Formula & Symmetry & Case & Method & Remark & Result \\
\hline
P on the Ti site at the (113) twin boundary in C54 TiSi2 & - & substituting on the most compressed Ti site, one solute atom per 0.72 nm², with a the shortest axis and c the longest & r²SCAN & not checked against measurements; the solute relaxes over 1 Å off that site & segregation energy relative to a substitutional site in bulk TiSi2 (negative = favorable segregation) -1.14 eV \\
atomic Cl adsorbed on Si-terminated TiSi(210) (axes b < c < a) & - & - & detailed balance with unit sticking on RPBE//rev-vdW-DF2 & the same calculation in rev-vdW-DF2 missed its lab check on binding energies & desorption rate constant at 200 °C, log10(k/s⁻¹) -20.9; desorption rate constant at 300 °C, log10(k/s⁻¹) -14.8; desorption rate constant at 400 °C, log10(k/s⁻¹) -10.5 \\
conversion of the ring species cyclo[CH(O)CH2CHCHCHCH]* to cyclo[CCHCH2CH(O)CHCH]* with release of H* onto Ru(10-15) & - & - & rev-vdW-DF2 & this method missed its lab check & E_a from the adsorbed reactant 0.80 eV \\
A15 Nb3Os & Pm-3n & r2SCAN structure & LAK & - & ⟨v_F⟩ 5.20 ×10⁵ m/s \\
the reaction NiCl* → Ni* + Cl* on Al/Ni-terminated NiAl(110) precovered with 6.4 CH per nm² & - & 0.94 nm² cell & rev-vdW-DF2 & this method puts whole depositions too far uphill; the surface itself rearranges; the layer rearranges into a lower form than its reference; the layer has a lower arrangement that the search missed & energy change of the surface reaction, each species adsorbed on its own -0.19 eV \\
In2O3 (Ia-3) with Ge on 6.25% of the In sites (1.9×10²¹ cm⁻³) & - & periodic array of neutral dopants, site beside 6 O, at the undoped r2SCAN lattice, site symmetry -3, no spin-orbit coupling & TASK on r2SCAN geometries & the same calculation in HSE06 missed its lab check; another form is close in energy, and other methods may prefer it & calculated bandgap shift of the undoped host with the same number of added electrons and a uniform compensating background -0.098 eV; optical band gap widening (undoped host, same electron concentration, jellium background) 1.543 eV; electron effective mass from the plasma frequency (undoped host in jellium, same n) 0.458 m₀; unscreened ω_p of the jellium-compensated pristine host at equal electron concentration 2.40 eV \\
low-density non-crystalline InGaZnO4 (mass density 4.75 g/cm³) & - & O atom (neighbours Zn at 1.96 Å (which has 4 O), Zn at 2.03 Å (4 O), In at 2.08 Å (3 O), Zn at 2.22 Å (5 O); 3.09 Å from the defect) at an O vacancy holding one H (charge +1; as H on metal; the missing O was bonded to 1 In, 1 Ga and 1 Zn; nearest metals In at 2.0 Å, Zn at 2.0 Å, Ga at 3.4 Å, In at 3.6 Å and Zn at 4.1 Å) & r²SCAN & not checked against measurements; a learned potential made the glass; without the cell's charged background, about 0.2 eV higher per unit of positive charge; with the core hole its sign may differ & initial-state O 1s core-level shift (CLS) from the mean O binding energy in the defect-free film 0.53 eV; initial-state O 1s core-level binding energy shift relative to the same atom in the defect-free structure -0.24 eV \\
bare Mo(110) & - & reaction MoO2Cl2 → MoO2Cl* + Cl* at a full inhibitor layer of methanesulfonic acid (bound by MeSO3H → CH3SO3* + ½ H2; 5.9 per nm²), 1.54 nm² cell, gas at 10 Pa & transition-state theory on optB88-vdW//r2SCAN+rVV10 & not checked against measurements; from a constrained structure, not a true saddle; the inhibitors move aside, over an unknown barrier; the top may be a constrained point on the way into the layer; with estimated vibrations & log k (base 10, k in s⁻¹) for the surface reaction from the adsorbed state at 400 °C 3.5 \\
CCO* → CO* + C* on Ni(111) & - & - & RPBE//rev-vdW-DF2 & - & E_a from the adsorbed reactant 1.12 eV \\
pseudomorphic Ru on Hf(0001) & - & - & r2SCAN+rVV10 & - & epitaxial strain vs. relaxed hcp (0001) of the film material (tension > 0) 18.2 % \\
the gas-phase dissociation SiF3(OtBu)⁺ → SiF3⁺ + OtBu & - & - & ωB97M-V//ωB97X-D3(BJ) & not checked against measurements & E_diss at 0 K 4.41 eV \\
Al at the Σ5 (310)[001] symmetric tilt grain boundary in fcc Rh & - & substituting for Rh, 1.09 solute atoms per nm² & LAK + Landauer transport & the same calculation in r2SCAN missed its lab check on pure metals' clean boundaries; may not be converged & additional specific resistance due to the solute 0.029 fΩ m²; resistance-area product 0.531 fΩ m²; mean reflection coefficient for electrons 55.8 %; Landauer conductance divided by cross-sectional area 1.052 ×10¹⁵ S/m² \\
the third transition state in the aqueous cleavage of the Si-Si bond of SiH(OH)-SiH2 in the ring SiH(OH)(SiH2)3 (a cluster model of amorphous silicon) by OH⁻ & - & 3 further explicit waters, etchant at 1 mol/L, associative path; at this point: 2 H transfers & B3LYP-D4/C-PCM & - & r(Si–Si_leaving) 4.762 angstrom; imaginary-mode frequency ν_i (magnitude) 1426 cm^-1 \\
bare WZ ZnO (10-10) surface & - & etch step CF4(g) → CF3 (on 1 O) + F (on 2 Zn) (CF4 breaking its C-F bond), cell area 1.34 nm² & HSE06-D3(BJ)//r2SCAN+rVV10 & not checked against measurements & binding energy of the reactant to the surface (negative if bound) -0.23 eV; E(product) − E(separated reactants) -1.48 eV \\
H⁺ fragment ion production via e⁻ + InH3 → InH2 + H⁺ + 2e⁻ in the gas phase & - & - & r2SCAN-D4//ωB97X-D3(BJ) & not checked against measurements & thermochemical threshold E_th(0 K) 16.53 eV \\
second intermediate in the aqueous cleavage of the Si-N bond of Si(NHSiH3)2(NH2)-NH2 (a cluster model of silicon nitride) by HF with H3O⁺ & - & 3 further explicit waters, etchant at 1 mol/L, its parts already together, associative path; at this point: adduct & B3LYP-D4/C-PCM & - & Si–N(leaving group) distance 1.963 angstrom; Si-F bond length (entering group) 1.717 angstrom; ∠(new bond, bond to LG) 176 deg \\
amorphous InGaZnO_x (In/Ga/Zn molar ratio 1/1/4) & - & O atom (bonded to 1 Ga and 2 Zn; 2.93 Å from the defect) at an O vacancy holding one H (charge +1; as H on metal; the missing O was bonded to 2 Ga and 1 Zn; nearest metals Zn at 1.9 Å, Ga at 1.9 Å, Ga at 1.9 Å, Ga at 3.2 Å and Ga at 3.4 Å) & r²SCAN & such values missed their lab check; a learned potential made the glass; the sign means little, as η is near 1 & C_Q(¹⁷O) -4.10 MHz; quadrupolar asymmetry 0.99 \\
OH-terminated amorphous Al2O3 (7.2 OH nm⁻²) & - & reaction [C2H3O2]* + Mo(MeCp)(CO)2(NO) → [C2H3O2]Mo(MeCp)(CO)(NO)* + CO (Mo(MeCp)(CO)2(NO) = dicarbonyl(methylcyclopentadienyl)(nitrosyl)molybdenum) at a full inhibitor layer of acetic acid (bound by AcOH + OH* → C2H3O2* + H2O; 5.4 per nm²), surface cell area 1.11 nm² & rev-vdW-DF2//r2SCAN+rVV10 & not checked against measurements; one patch of a glass that a learned potential made; the reference layer relaxed to a lower form; the slab has a lower form & ΔE_rxn (separated reactants → adsorbed products) 0.88 eV; ΔE_r for non-interacting reactants going to non-interacting products 0.93 eV \\
gas-phase dissociation AsH(tBu) → AsH + tBu & - & - & PBE0-D3(BJ)//ωB97X-D3(BJ) & not checked against measurements & bond dissociation energy (BDE) at 0 K 2.14 eV \\
gaseous Hf(vinyl)4⁻ & - & doublet, anion of: tetravinylhafnium & ωB97X-D3(BJ) & - & distance from central Hf to ligand C 2.239 angstrom; min ∠C-Hf-C 108 deg; widest C–Hf–C angle 110 deg \\
polar o-phase (Pca21) ZrO2 (011) film with 8 layers of metal ions and vacuum on both sides & - & polar axis along c, 3 HCl adsorbed on each surface per 38 Å² cell & r2SCAN+rVV10 & not checked against measurements; it may have no barrier to the lower form; only metastable & deviation of the cation interplanar spacing d_7,8 from its bulk value (planes indexed from the surface with positive polarization charge) -11.0 % \\
Sr–Te pair (neutral atoms, isolated) & - & head-on approach along the lowest potential curve found, at the stated c.m. energy & scalar-relativistic Hartree-Fock & not checked against measurements & minimum internuclear distance at a collision energy of 1000 eV 0.701 angstrom; minimum internuclear distance at a collision energy of 3000 eV 0.4922 angstrom \\
amorphous SiO2 with 4.1 Si-CH3 per nm² & - & Cl atom (bonded to Si of the surface) of reacted atomic Cl (bonded to the surface, from which CH3 came loose), coverage 0.69 per nm² & r2SCAN ΔSCF on r2SCAN+rVV10 geometries & its lab check passed, but had no case like this; one small patch, and a learned potential made the glass; other products may be lower & Cl 2p3/2 binding energy (referenced to the vacuum level of the adsorbate-free surface, calibrated to one measured line) 204.97 eV \\
the head-to-tail 90° domain wall on (011) in polar orthorhombic (Pca21) Hf0.75Zr0.25O2 & - & a twin that exchanges b and c, by the operation (-a,c,b), cations ordered with one Zr in each 12-atom cell & r2SCAN+rVV10 & not checked against measurements & domain wall energy density 631.2 mJ/m²; barrier for rigid one-step wall motion, O staying in its cation tetrahedron 95.3 mJ/m²; change of P across the DW, with O remaining inside its cation tetrahedron 76.6 μC/cm²; domain-wall expansion (wall-normal) 6 pm \\
adsorbed O2 on the Si-terminated (011) facet of IrSi (axes chosen so that b < a < c) & - & - & detailed balance with unit sticking on RPBE//rev-vdW-DF2 & the same calculation in rev-vdW-DF2 missed its lab check on binding energies; some starts fell apart, so it may be short-lived & desorption rate constant at 200 °C, log10(k/s⁻¹) -0.7; desorption rate constant at 300 °C, log10(k/s⁻¹) 2.2; desorption rate constant at 400 °C, log10(k/s⁻¹) 4.3 \\
the gas-phase dissociative electron attachment e⁻ + BF3(OMe2) → BF3⁻ + Me2O & - & - & B2GP-PLYP-D3(BJ)//ωB97X-D3(BJ) & not checked against measurements & thermochemical threshold E_th(0 K) 1.17 eV \\
amorphous indium gallium oxide (In:Ga = 1:1 in atomic ratio) with interstitial hydrogen & - & 180-atom supercell, sample 7, E_F at the CBM, referenced to ½H2 & HSE06 & a learned potential made the glass; not checked against measurements & minimum formation energy among the sites for charge +1 -1.36 eV; formation energy E_f at the most favorable site for charge -1, with the -1 state restricted to the hydride 0.87 eV \\
TiN(001)/a-HfO2/TiN(001) MIM structure with 5.2 added oxygen atoms per nm² & - & Hf atom (bonded to 7 O at 2.04 to 2.27 Å; bonded to the added O; 3.2 Å into the amorphous HfO2 from the electrode's outer plane) at interstitial O (1.5 Å into the amorphous HfO2 from the electrode's outer plane) in a stack & r2SCAN ΔSCF & atoms' shifts narrowly missed their lab check; one small model of the interface; the stack has a lower, rebuilt form; includes a wider rearrangement of the stack; atoms move off their sites; the oxide's binding energies are probably too high & Hf 4f core-level shift relative to the free HfF4 molecule (solid BE from E_F, molecular BE from E_vac) -9.06 eV \\
polar o-phase (Pca21) HfO2 (001) film with 12 layers of metal ions and vacuum on both sides & - & polar axis: c, cell area: 26 Å², adsorbed H2O: 2 per face, H⁺ moved from positive to negative face: 1 & r2SCAN+rVV10 & not checked against measurements & cation layer 7 effective coordination number (layers numbered from the +P face) 6.8; cation layer 8 effective coordination number (layers numbered from the +P face) 6.8; cation layer 9 effective coordination number (layers numbered from the +P face) 6.8; cation layer 10 effective coordination number (layers numbered from the +P face) 6.8; cation layer 11 effective coordination number (layers numbered from the +P face) 6.7; cation layer 12 effective coordination number (layers numbered from the +P face) 6.8 \\
fluorine transfer to the surface (SiF3CH3* → SiF2CH3* + F*) on tetragonal MoSi2(112) with Si termination and an initial F adatom density of 14.5 nm⁻² & - & supercell area of 1.24 nm² & optB88-vdW//rev-vdW-DF2 & the same calculation in rev-vdW-DF2 missed its lab check on clean surfaces' barriers; the surface itself rearranges; the layer rearranges into a lower form than its reference; an adsorbed state may be short-lived; the layer has a lower arrangement that the search missed; counts from the reactant's rearranged layer; the top may be too high, as its layer is in a higher form than the reactant's; may include a further rebuilding of the surface & E_a from the adsorbed reactant 2.49 eV \\
gaseous Y(NCO)3 & - & - & PBE0-D3(BJ) & - & electric dipole moment 0.01 D; HOMO energy, E_HOMO -8.52 eV; calculated E_gap (HOMO-LUMO) 5.80 eV; ZPE 102.2 kJ mol⁻¹; standard entropy S° at 298 K 450 J/(mol K); harmonic wavenumber of the most intense infrared absorption 2312 cm^-1 \\
interstitial hydrogen close to the interface of Al2O3 with the (0001) face of 4H-SiC & - & 3.7 Å into the amorphous Al2O3 from interface 1, the Si face, (0001), of 4H-SiC against Al2O3, bonded to 1 O at charge +1, bonded to 2 Al at charge -1, Fermi level at the VBM of 4H-SiC, against H2 molecules & r²SCAN & one site in one model; its depth differs with its charge; not checked against measurements & E^f (q = +1) -1.19 eV; E^f (q = -1) 2.33 eV \\